Computed values

The (B_Ga–As_Ga) defect complex in zinc-blende GaAs [F4̄3m] (charge +1, spin 1/2, about Cs symmetry, nucleus: As with 1 B at 2.14 Å and 3 Ga at 2.49 Å, 3.43 Å from the atom with the most spin) was studied in r2SCAN on HSE06 geometries, where its ⁷⁵As nuclear quadrupole coupling constant equals 33.2 MHz and its net spin within the atom's Voronoi cell equals 0.020 electrons.
A Bi atom occupying an Al lattice site in zincblende aluminum phosphide [F-43m, #216] was studied in r2SCAN with HSE06 band edges, where its E_ZPL (hole capture, initial charge 0) equals 1.35 eV, its relaxation energy for hole capture in charge state 0 equals 0.22 eV, its avg. phonon energy (h⁺ capture at q = 0) equals 39 meV, its ΔE_b (classical, nonradiative hole capture, q = 0) equals 1.50 eV and its PL FWHM (300 K, hole capture, initial charge 0) equals 0.27 eV.
an antiparallel bilayer of MgCl2 on HfS2 midway between AbC AcB and AbC BaC stacking (sites lettered from the bottom, anions in capitals, strained to a common lattice) was studied in HSE06-D3(BJ) on r2SCAN+rVV10 geometries (remark: not checked against measurements; sensitive to the layer spacing, which this method didn't relax), where its stacking energy ΔE_stack relative to the AbC AcB registry equals 17.90 meV per unit cell.
The etch step CH3Cl(g) → CH3 (on 1 Sb) + Cl (on 1 Ga) (CH3Cl breaking its C-Cl bond) on bare (110) surface of GaSb (1.58 nm² cell) was studied in transition-state theory on RPBE//r2SCAN+rVV10 (remark: not checked against measurements), where its log10(r/s⁻¹) for barrier crossing per vacant site from the gas at 1 Torr and 25 °C equals -12.0, its log10(r/s⁻¹) for barrier crossing per vacant site from the gas at 1 Torr and 250 °C equals -5.9 and its log10(r/s⁻¹) for barrier crossing per vacant site from the gas at 1 Torr and 600 °C equals -2.5.